| Compound | Space group | Theory | Result |
|---|---|---|---|
| Sc3Ru2RhGa3 | P-62m | r2SCAN | electrons per atom (filled shells, Ga 4s) 1.2; band centre from the Fermi level (filled shells, Ga 4s) -6.80 eV; electrons per atom (filled shells, Ga 4p) 2.2; band centre from the Fermi level (filled shells, Ga 4p) -2.96 eV |
| Al3Ag12Mg | P4/mmm | r2SCAN | states at the Fermi level per eV per atom of its element (Ag 4d) 0.049; states at the Fermi level per eV per atom of its element (Al 3p) 0.58 |
| SnInAu6 | I4/mmm | r2SCAN | shear modulus 19.7 GPa; Young's modulus 55.8 GPa; Poisson ratio 0.42; density 15.3 g/cm³; hydrostatic bulk modulus 106 GPa; universal anisotropy index 1.4 |
| ReSrN3 | C2/c | r2SCAN | electron density of states mass 4.5 m_e; effective density of conduction states at 300 K 2.4e+20 per cm³; distance to the next conduction band 0.03 eV; hole mass 7.7 m_e; hole density of states mass 9.4 m_e; effective density of valence states at 300 K 7.2e+20 per cm³ |
| CrV4 | R-3m | r2SCAN | plasma frequency 5.37 eV; rms Fermi velocity 3.52 ×10⁵ m/s; resistivity times mean free path 6.85 ×10⁻¹⁶ Ω m²; lowest plasma frequency 5.05 eV; highest plasma frequency 5.53 eV; resistivity times mean free path along best axis 6.50 ×10⁻¹⁶ Ω m² |
| Ni12NbGe3 | P4/mmm | r2SCAN | computed band gap 0.00 eV |
| Al3Ni12As | P4/mmm | r2SCAN | computed band gap 0.00 eV |
| Ta2Se2S | P2_1/m | r2SCAN | permittivity at 633 nm (ε1) 9.5; permittivity at 633 nm (ε2) 7.0 |
| BeLi2NaF6 | C2/c | r2SCAN | hole mass (at 4° from the normal to the bc plane) 14 m_e; hole mass (along b) 25 m_e; hole mass (at 4° from c) 44 m_e |
| NpTlRbBr6 | P-31c | r2SCAN+U | other spins edge below the valence band top 0.03 eV; other spins edge above the conduction band bottom 0.83 eV |
| Y3As2S | Immm | r2SCAN | nearest neighbours (Y–As) 2.86 Å; nearest neighbours (Y–S) 2.86 Å |
| Cu2La2O5 | C2/m | r2SCAN | electron effective mass 6.10 m_e |